ZrCr₂N₃ (zirconium chromium nitride) (Fmmm) by WC => electronic DOS in a window of about ±0.4 eV centered on the Fermi energy 0.332 states/eV per atom, largest local spin magnetic moment μ_spin 2.526 μ_B
MgInAlO₄ (magnesium indium aluminum oxide) (R3m) by HSE03 => calculated largest gap near EF 4.055 eV, calculated E_LUMO − E_HOMO 4.055 eV
Al2O3 (R-3), Zn substituting for Al (site 1 of 3), 1 in 16 by revTPSS => net μ_spin per cell 1 μ_B, largest local spin magnetic moment μ_spin 0.142 μ_B
SnSSe (P21/m), neutral Se interstitial, under +1.6% of biaxial strain in the (100) plane ({0001} on the underlying hexagonal axes), 24-atom cell by PBE+D3(BJ) => greatest distance moved by any host atom 0.518 Å
diindium trisulfide (112̄0) (R3̄), 6.5 Å film by HSE => IP 6.97 eV
ordered Hf₀.₇₅Zr₀.₂₅N (Pm3̄m), substitutional Ti impurity at the Zr site (TiZr), 1 in 4 by GGA-PBE (remark: doubtful) => substitution energy 0.10 eV
AlSc₂N₃ (aluminum scandium nitride) (Immm), substitutional C impurity at the N site (CN) (site 2 of 2), 16.7% C by r2SCANh (remark: doubtful) => net μ_spin per cell 0.481 μ_B, largest local spin magnetic moment μ_spin 0.152 μ_B
ordered Mg₀.₂₅Zn₀.₇₅O, slab cut parallel to the (010) plane, about 8 Å thick ({110} on the underlying tetragonal axes) by GGA-PBE => lattice parameter along the a axis 3.292 Å, lattice parameter b 7.890 Å, mean nearest-neighbour distance 1.910 Å, thickness d from the bottommost to the topmost atom 6.959 Å
Sr-Bi compound SrBi₃ (Pm3̄m), (111) slab, 14.4 Å film by revPBE+D3(BJ) => vacuum work function 3.49 eV
Sn₃SSe₃Te₂, two-dimensional structure by rSCAN (remark: doubtful) => CBM depth below vacuum 5.59 eV
Li₁₆BC₁₅ (Fmm2) by GGA-PBEsol => largest local spin magnetic moment μ_spin 0.135 μ_B
HfZrO4 (I41/a), (110) surface, 7.2 Å film by MACE-MPA-0 (machine-learned potential) => surface energy σ 0.89 J/m^2
Sn3PbSe4 (Pm-3m) by PET-OMAD-S (machine-learned potential) => average volume per atom 26.9 Å3/atom
Mg₅ZnO₆ (magnesium zinc oxide) (Cmmm), (010) slab, 19.0 Å film by r²SCAN => surface energy σ 1.08 J/m^2
ordered Si₀.₅Ge₀.₂₅Sn₀.₂₅ (112̄0) (R3m), 8.1 Å film, hydrogen-capped by GGA-PBE => CBM depth below vacuum 3.46 eV
Mn-Fe-Co compound MnFeCo (Fmm2) by GGA-PBEsol => lattice parameter along the a axis 2.731 Å, lattice parameter b 3.952 Å, lattice parameter c 11.93 Å, ρ 8.755 g/cm3, mean nearest-neighbour distance 2.402 Å, min. internuclear distance 2.402 Å